Computed values

r2SCAN+rVV10 gives Eu(OH)Cl·2H2O in P21, no. 4 a calculated minimum direct energy gap of 0.15 eV.